DFT results

With r²SCAN+rVV10, we obtain for the ligand transfer F* + SiCl4 → Cl* + SiFCl3, which hands Cl to a top Si atom (originally bonded to 3 N and 1 F) on (0001) surface of β-Si3N4 covered with 6.0 F/nm² and 6.0 NH/nm² (1.50 nm² cell) a Cl-Si separation at the saddle point (bond formed in the reaction) of 2.41 Å, a Si-F separation at the saddle point (bond formed in the reaction) of 1.70 Å, a r(Si-Cl) at the TS, bond broken of 2.34 Å, a r(F-Si) at the TS, bond broken of 2.14 Å and a lower bound for the TS imaginary mode (magnitude) of 128 cm⁻¹.
With B2GP-PLYP-D3(BJ)//ωB97X-D3(BJ), we obtain for the unimolecular decomposition of IrOCl(g) to IrCl(g) and O(g) (remark: not checked against measurements) a dissociation energy at 0 K of 5.59 eV.
Calculations on an F atom (in CF2; bonded to C; one of 2 alike) of reacted CF2 (turned into CHF2O (with OH from the slab, on Si)) on (0001) face of low quartz (α-SiO2), terminated by geminal silanols at 9.7 per nm² (coverage 0.70 per nm²) with PBEsol ΔSCF on r²SCAN+rVV10 geometries (remark: not checked against measurements; other products may be lower) yield a F 1s CLS vs. C-bonded F in gas-phase CF2 of -3.16 eV.
Calculations on the gas-phase reaction CH3C(CH2)NH2 → CH3C(CH2)NH + H with a collision-limit estimate on ωB97M(2)//PBE0-D3(BJ) with Lindemann falloff (remark: not checked against measurements) yield a log10 of an upper bound on the rate constant in s⁻¹ at 300 °C, in 100 Pa of N2 of -17.7.